Simulation summary

## a-InGaZnO4 at a low density of 5.53 g/cm³, O atom (bonded to 2 Ga and 1 Zn; 2.72 Å from the defect) at interstitial H (charge -1; as H on metal; nearest metals Zn at 1.6 Å, Zn at 2.0 Å, Zn at 2.6 Å, Ga at 3.1 Å and Ga at 3.2 Å)
r2SCAN meta-GGA results
remark: such values missed their lab check; a learned potential made the glass; usually not the lowest form at this charge
¹⁷O QCC (C_Q): -5.16 MHz
ηQ: 0.48